DFT results

1. ceria (CeO₂), neutral Ce vacancy, 24-atom supercell: DFT (PBEsol) mean outward shift of the defect site's first shell of neighbours 0.104 Å, largest shift of a host atom 0.104 Å
2. NbMoS2Se2 (P-6m2), neutral Mo vacancy, 24-atom cell: r²SCAN+D3(BJ) mean outward shift of the defect site's first shell of neighbours 0.004 Å, largest shift of a host atom 0.052 Å
3. Zr₅C₂N₃ (R3̄m, rhombohedral), neutral Zr vacancy (site 3 of 3), 40-atom supercell: DFT (PBE) mean outward shift of the defect site's first shell of neighbours 0.117 Å, largest shift of a host atom 0.117 Å
4. InGa3As4 (P-43m), neutral As vacancy, 32-atom cell: r2SCAN meta-GGA mean outward shift of the defect site's first shell of neighbours -0.241 Å, largest shift of a host atom 0.933 Å
5. B₂PSb (P3m1, trigonal), neutral P-on-Sb antisite defect, 36-atom supercell: DFT (PBE) mean outward shift of the defect site's first shell of neighbours -0.209 Å, largest shift of a host atom 0.211 Å
6. In₃As₂Sb (P3m1, trigonal), neutral Sb-on-In antisite defect (next to 4 As), 24-atom supercell: r2SCAN meta-GGA mean outward shift of the defect site's first shell of neighbours 0.073 Å, largest shift of a host atom 0.117 Å
7. GaAl₄As₅ (I4̄, tetragonal), neutral Ga-on-Al antisite defect, 30-atom supercell: DFT (PBEsol) mean outward shift of the defect site's first shell of neighbours -0.002 Å, largest shift of a host atom 0.004 Å
8. TiTaSi4 (F222), neutral Ti vacancy, 36-atom cell: DFT (PBE) mean outward shift of the defect site's first shell of neighbours -0.029 Å, largest shift of a host atom 0.142 Å